intermetallic VPd (110) (P4/mmm), 3.8 Å film | hybrid DFT (HSE06) (remark: doubtful: it includes the strain energy of another functional's geometry) | surface energy 2.2 J/m²
intermetallic ZrAu2Al (110) (Fm-3m), 9.3 Å film | WC (remark: doubtful: it includes the strain energy of another functional's geometry) | surface energy 1.5 J/m²
Ca2PdH4 (calcium palladium hydride) (I4/mmm), (100) facet, 8.8 Å film | DFT (PBEsol) | surface energy 1.1 J/m²
lanthanum cobalt oxyphosphide (100) (P4/nmm), 3.9 Å film | PET-OMat-S (machine-learned potential) | surface energy 0.9 J/m²
BaMg2AuSi (barium magnesium gold silicide) (I4mm), (100) facet, 9.1 Å film | HSEsol (remark: doubtful: it includes the strain energy of another functional's geometry) | surface energy 0.9 J/m²
Ba2MgF6 (P-3m1), (10-10) surface, 5.0 Å film | vdW-DF2 (remark: doubtful: it includes the strain energy of another functional's geometry) | surface energy 0.8 J/m²
CaLaS2 (calcium lanthanum sulfide) (P4/mmm), (110) facet, 8.6 Å film | DFT (PBEsol) | surface energy 0.6 J/m²
CaMgS2 (calcium magnesium sulfide) (Cmcm), (001) facet, 16.4 Å film | rSCAN (remark: doubtful: it includes the strain energy of another functional's geometry) | surface energy 0.3 J/m²
CuHg2BS4 (I-4), (100) surface, 13.6 Å film | SCAN+rVV10 (remark: doubtful: it includes the strain energy of another functional's geometry) | surface energy 0.7 J/m²
BiInSe3 (Pnma), (010) surface, 4.1 Å film | PET-MAD-S 1.6 (machine-learned potential) | surface energy 0.2 J/m²
InSnBr3 (indium tin bromide) (R3c), (11-20) facet, 15.9 Å film | DFT (PBEsol) | surface energy 0.1 J/m²
In3Se2S2 (010) (C2/m), 7.7 Å film | PET-OMat-S (machine-learned potential) | surface energy 0.1 J/m²
strontium sulfite (010) (P21/m), 10.5 Å film | DFT (LDA) (remark: doubtful: it includes the strain energy of another functional's geometry) | surface energy 0.8 J/m²
intermetallic Ag2In3Sn2 (110) (C2/m), 8.4 Å film | HSEsol+SOC (remark: doubtful: it includes the strain energy of another functional's geometry) | surface energy 0.4 J/m²
La3Pt2NiZnSn2 (110) (Amm2), 7.8 Å film | vdW-DF2 (remark: doubtful: it includes the strain energy of another functional's geometry) | surface energy 1.0 J/m²
Y3AsS2 (P-3m1), (10-10) surface, 6.8 Å film | DFT (LDA) (remark: doubtful: it includes the strain energy of another functional's geometry) | surface energy 1.5 J/m²
intermetallic TaRh2 (001) (Pnma), 16.5 Å film | DFT (r2SCAN) | surface energy 2.4 J/m²
Ba2MgS2I2 (I4/mmm), (100) surface, 12.4 Å film | vdW-DF3-opt1 (remark: doubtful: it includes the strain energy of another functional's geometry) | surface energy 0.6 J/m²
Y2Sc5N7 (yttrium scandium nitride) (C2/m), (001) facet, 14.3 Å film | DFT (r2SCAN) | surface energy 1.9 J/m²
LiRhSe2 (lithium rhodium selenide) (P-3m1), (10-10) facet, 6.5 Å film | hybrid DFT (HSE06) (remark: doubtful: it includes the strain energy of another functional's geometry) | surface energy 0.8 J/m²
intermetallic Nb2Ni (100) (I4/mcm), 6.2 Å film | DFT (LDA) (remark: doubtful: it includes the strain energy of another functional's geometry) | surface energy 2.9 J/m²
intermetallic BaRhPtIn2 (100) (P4/nmm), 9.3 Å film | HISS+SOC (remark: doubtful: it includes the strain energy of another functional's geometry) | surface energy 0.9 J/m²
Mg4PtPdGe2 (magnesium platinum palladium germanide) (P-6m2), (11-20) facet, 10.9 Å film | DFT (LDA) (remark: doubtful: it includes the strain energy of another functional's geometry) | surface energy 1.1 J/m²
intermetallic MgMnPd6 (100) (I4mm), 7.8 Å film | DFT (PBEsol) | surface energy 1.8 J/m²
intermetallic Ta4Mn (110) (I4/m), 15.3 Å film | PET-OMat-S (machine-learned potential) | surface energy 2.5 J/m²
SnGeTe2 (010) (Cm), 10.7 Å film | HISS (remark: doubtful: it includes the strain energy of another functional's geometry) | surface energy 0.3 J/m²
pyrite PdN2 (Pa-3), (001) surface, 12.1 Å film | BLYP (remark: doubtful: it includes the strain energy of another functional's geometry) | surface energy -2.9 J/m²
intermetallic TiRhPtZn (100) (I-4m2), 6.0 Å film | vdW-DF2 (remark: doubtful: it includes the strain energy of another functional's geometry) | surface energy 1.5 J/m²
intermetallic V10Mo (100) (C2/m), 10.6 Å film | DFT (r2SCAN) | surface energy 2.9 J/m²
Na2IrO4 (sodium iridium oxide) (C2/m), (001) facet, 5.2 Å film | DFT (PBEsol) | surface energy 0.4 J/m²
intermetallic CoIn6Bi2 (10-10) (P-62m), 20.7 Å film | vdW-DF3-opt1 (remark: doubtful: it includes the strain energy of another functional's geometry) | surface energy 0.5 J/m²
intermetallic Hf2MoRu (110) (P4/mmm), 4.6 Å film | mBEEF (remark: doubtful: it includes the strain energy of another functional's geometry) | surface energy 2.1 J/m²